A (111) slab of Cr₂Pt₆B (space group Fm3̄m) (4.6 Å film) was studied in optB86b-vdW+SOC (remark: doubtful: it includes the strain energy of another functional's geometry), where its γ_surf equals 1.8 J m⁻².
Within DFT-HSE06, a (100) slab of SrRh₂Sn₂ (space group I4/mmm) (8.8 Å film) (remark: doubtful: it includes the strain energy of another functional's geometry) is found to have a γ_surf of 1.1 J m⁻².
Within DFT (LDA), a (110) slab of Ta₄MoCr (space group P4/mmm) (11.2 Å film) (remark: doubtful: it includes the strain energy of another functional's geometry) is found to have a γ_surf of 2.9 J m⁻².
A (112̄0) slab of ordered SrAuP₀.₅As₀.₅ (space group P6̄m2) (8.8 Å film) was studied in DFT-HSE06 (remark: doubtful: it includes the strain energy of another functional's geometry), where its γ_surf equals 0.7 J m⁻².
Within DFT-r2SCAN, a (100) slab of MoCo₃Ni₄ (space group I4/mmm) (6.9 Å film) is found to have a γ_surf of 2.6 J m⁻².
A (110) slab of C54-TiSi₂ (8.2 Å film) was studied in optB88-vdW (remark: doubtful: it includes the strain energy of another functional's geometry), where its γ_surf equals 2.3 J m⁻².
A (110) slab of TaWCr₂ (space group Fm3̄m) (8.6 Å film) was studied in LDA (VWN) (remark: doubtful: it includes the strain energy of another functional's geometry), where its γ_surf equals 3.4 J m⁻².
A (010) slab of ordered Hg₀.₆Zn₀.₄Te (space group Imm2) (11.2 Å film) was studied in r²SCAN+D3(BJ), where its γ_surf equals 0.3 J m⁻².
Within DFT-r2SCAN, a (010) slab of Mg₂B (space group C2/m) (9.4 Å film) is found to have a γ_surf of 1.2 J m⁻².
A (110) slab of ordered Hf₀.₅Ti₁.₅Cu (space group P4mm) (8.4 Å film) was studied in vdW-DF3-opt1 (remark: doubtful: it includes the strain energy of another functional's geometry), where its γ_surf equals 2.2 J m⁻².
Within PET-MAD-S 1.6 (machine-learned potential), a (101̄0) slab of Ba₂MgSn₆ (space group P3̄m1) (12.0 Å film) is found to have a γ_surf of 0.4 J m⁻².
A (001) slab of TiNiP (space group Pnma) (13.7 Å film) was studied in DFT-PBEsol, where its γ_surf equals 2.5 J m⁻².
Within DFT-HSE06, the (311) surface of Fe3Ge (space group Pm-3m) (6.5 Å film) (remark: doubtful: it includes the strain energy of another functional's geometry) is found to have a γ_surf of 1.9 J m⁻².
A (100) slab of TaIr (space group Pmma) (13.7 Å film) was studied in SevenNet-0 (machine-learned potential), where its γ_surf equals 1.6 J m⁻².
A (112̄0) slab of CaAu₂Al (space group R3̄m) (6.7 Å film) was studied in HSEsol (remark: doubtful: it includes the strain energy of another functional's geometry), where its γ_surf equals 1.0 J m⁻².
Within DFT-r2SCAN, the (100) surface of Mo2CoB2 (space group Immm) (7.9 Å film) (remark: doubtful: the cells may differ in a second way, such as a distortion that only some of them made, so their differences needn't come from the stated change) is found to have a γ_surf of 3.9 J m⁻².
A (010) slab of LiSnBr₃ (space group P2₁/m) (8.6 Å film) was studied in PET-OMat-S (machine-learned potential), where its γ_surf equals 0.1 J m⁻².
Within DFT-r2SCAN, a (101) slab of Pr₂BiO₂ (space group I4/mmm) (3.8 Å film) is found to have a γ_surf of 0.8 J m⁻².
Within r²SCAN+SOC, a (112̄0) slab of Sr₂CuSi (space group R3m) (6.2 Å film) (remark: doubtful: it includes the strain energy of another functional's geometry) is found to have a γ_surf of 0.7 J m⁻².
Within DFT-HSE06, a (100) slab of Au₃SnSb₂ (space group I4/mmm) (4.0 Å film) (remark: doubtful: it includes the strain energy of another functional's geometry) is found to have a γ_surf of 0.4 J m⁻².
The (001) surface of Co8In (space group I4/mmm) (5.3 Å film) was studied in DFT-PBEsol, where its γ_surf equals 2.6 J m⁻².
Within BEEF-vdW, a (001) slab of V₂Mo₅ (space group C2/m) (20.4 Å film) (remark: doubtful: it includes the strain energy of another functional's geometry) is found to have a γ_surf of 3.3 J m⁻².
Within r²SCAN+SOC, a (101̄0) slab of Hf₂AlN MAX phase (13.7 Å film) (remark: doubtful: it includes the strain energy of another functional's geometry) is found to have a γ_surf of 2.6 J m⁻².
A (101̄0) slab of La₃Pd₂CuAl₃ (space group P6̄2m) (6.3 Å film) was studied in DFT-PBEsol, where its γ_surf equals 1.2 J m⁻².